Within r2SCAN+D3(BJ), CTe₂ (Pnma) is found to have a mean electron mass of 0.87 m_e.

Within r2SCAN, Pt5Ni3 (P4/mmm) (spins alternating (110) planes) is found to have a density of states within about 0.4 eV of the Fermi level of 1.103 states/eV per atom and a largest spin moment on one atom of 0.988 μB.